Calculated properties

trigonal SnS2(0001) deposited on tetragonal MgF2(110), coincidence cell 2 was studied in r2SCAN+rVV10, where its interfacial work of separation equals 0.232 J/m^2, its shortest interatomic distance across the interface equals 2.91 angstrom and its interface dipole equals -0.0826 eV.
Within r2SCAN+rVV10, orthorhombic ScAlN2(110) [wurtzite (10-10)] deposited on cubic HgF2(110), coincidence cell 2 is found to have an interfacial work of separation of 2.43 J/m^2, a shortest interatomic distance across the interface of 1.74 angstrom and an interface dipole of -1.27 eV.
cubic antiperovskite Ca3PN(110) deposited on cubic SnTe(110) was studied in r2SCAN+rVV10, where its interfacial work of separation equals 0.960 J/m^2, its shortest interatomic distance across the interface equals 3.32 angstrom and its interface dipole equals -2.00 eV.
Within r2SCAN+rVV10, monoclinic TaSe3(10-1) deposited on cubic TiC(100) is found to have an interfacial work of separation of 0.381 J/m^2, a shortest interatomic distance across the interface of 1.95 angstrom and a ΔΦ (TaSe3 relative to TiC) of 0.507 eV.
Within r2SCAN+rVV10, rhombohedral CrGeTe3(0001) deposited on rhombohedral RbHoS2(0001) is found to have an interfacial work of separation of 0.306 J/m^2, a shortest interatomic distance across the interface of 3.75 angstrom and an interface dipole of 2.90 eV.
Within r2SCAN+rVV10, R-3 CrI3(0001) on I41/amd ZrSiO4(100) is found to have an interfacial work of separation of 0.275 J/m^2, a shortest interatomic distance across the interface of 3.23 angstrom and an interface dipole of -0.0156 eV.
tetragonal Rb2HgO2(110) deposited on tetragonal SnO2(101) was studied in r2SCAN+rVV10, where its interfacial work of separation equals 1.25 J/m^2, its shortest interatomic distance across the interface equals 2.20 angstrom and its interface dipole equals -3.13 eV.
Within r2SCAN+rVV10, hexagonal MnSb(10-10) deposited on tetragonal PtS(101) (remark: this method failed a lab check: work of separation) is found to have an interfacial work of separation of 1.20 J/m^2.
orthorhombic RuB2(110) deposited on face-centered cubic Al(110) was studied in r2SCAN+rVV10, where its interfacial work of separation equals 2.82 J/m^2, its shortest interatomic distance across the interface equals 2.30 angstrom and its ΔΦ (RuB2 relative to Al) equals 1.08 eV.
Within r2SCAN+rVV10, C2/m Gd3BiO3(20-1) on Fd-3m Ge(111), fit 2 is found to have an interfacial work of separation of 2.10 J/m^2, a shortest interatomic distance across the interface of 2.63 angstrom and an interface dipole of -0.674 eV.
Within r2SCAN+rVV10, rhombohedral RbHoSe2(0001) deposited on rhombohedral NaInSe2(01-12), coincidence cell 2 is found to have an interfacial work of separation of 0.352 J/m^2, a shortest interatomic distance across the interface of 3.56 angstrom and an interface dipole of -3.12 eV.
Within r2SCAN+rVV10, B1 HoAs(100) deposited on fcc Cu(110), coincidence cell 4 is found to have an interfacial work of separation of 1.82 J/m^2, a shortest interatomic distance across the interface of 2.31 angstrom and a ΔΦ (HoAs relative to Cu) of -0.571 eV.
CaF2-type NiSi2(111) deposited on hexagonal Zr(0001) was studied in r2SCAN+rVV10, where its interfacial work of separation equals 3.67 J/m^2, its shortest interatomic distance across the interface equals 2.57 angstrom and its ΔΦ (NiSi2 relative to Zr) equals 0.162 eV.
I4/mmm In(101) on P-3m1 Ti2O(01-11), fit 2 was studied in r2SCAN+rVV10, where its interfacial work of separation equals 1.97 J/m^2, its shortest interatomic distance across the interface equals 2.78 angstrom and its ΔΦ (In relative to Ti2O) equals 0.436 eV.
Pt(111)/WO3(001) (monoclinic tungsten trioxide structure) was studied in r2SCAN+rVV10 (remark: this method failed a lab check: a work of adhesion's change between two substrates), where its interfacial work of separation equals 0.620 J/m^2, its metal–substrate work of adhesion W_a (not exceeding 2σ_metal) equals 0.617 J/m^2 and its Young–Dupré contact angle equals 135 °.
hexagonal V2AlC(0001) deposited on hexagonal NbN(10-10) was studied in r2SCAN+rVV10, where its interfacial work of separation equals 4.88 J/m^2, its shortest interatomic distance across the interface equals 1.91 angstrom and its ΔΦ (V2AlC relative to NbN) equals -0.718 eV.
Within r2SCAN+rVV10, Pnnm RuAs2(001) on Fd-3m Ge(110), fit 3 is found to have an interfacial work of separation of 2.16 J/m^2, a shortest interatomic distance across the interface of 2.48 angstrom and an interface dipole of -0.0613 eV.
orthorhombic Sr2Sn(100) deposited on tetragonal ZnGa2S4(100) was studied in r2SCAN+rVV10, where its interfacial work of separation equals 1.45 J/m^2, its shortest interatomic distance across the interface equals 2.97 angstrom and its interface dipole equals -2.48 eV.
I4/mmm In(001) on Cmc21 K2S3(010) was studied in r2SCAN+rVV10 (remark: this method failed a lab check: work of separation), where its interfacial work of separation equals 0.784 J/m^2.
Within r2SCAN+rVV10, Na(110)/TiAl-terminated Ti3AlN(111) (antiperovskite structure) is found to have an interfacial work of separation of 1.39 J/m^2, a metal–substrate work of adhesion W_a (not exceeding 2σ_metal) of 0.526 J/m^2, a Young–Dupré contact angle of 0 ° and an interlayer distance at the interface of 2.67 angstrom.
Within r2SCAN+rVV10, tetragonal WSi2(001) deposited on monoclinic BiScO3(010) (remark: this method failed a lab check: work of separation) is found to have an interfacial work of separation of 2.36 J/m^2.
Within r2SCAN+rVV10, cubic MgAu(111) deposited on fcc Cu(111) is found to have an interfacial work of separation of 2.39 J/m^2, a shortest interatomic distance across the interface of 2.49 angstrom and a ΔΦ (MgAu relative to Cu) of -0.537 eV.
tetragonal BAsO4(100) deposited on cubic GaAs(110) was studied in r2SCAN+rVV10, where its interfacial work of separation equals 0.416 J/m^2, its shortest interatomic distance across the interface equals 1.80 angstrom and its interface dipole equals 1.94 eV.
cubic Sc2O3(100) deposited on cubic PbSe(100) was studied in r2SCAN+rVV10, where its interfacial work of separation equals 0.956 J/m^2, its shortest interatomic distance across the interface equals 2.27 angstrom and its interface dipole equals -0.509 eV.